Computed values

Formula, Space group, Case, Theory, Remark, Surface energy [J/m2]
Ca2Pd2Ga(100), No. 15, 4.8 Å film, rev-vdW-DF2, doubtful: it includes the strain energy of another functional's geometry, 1.00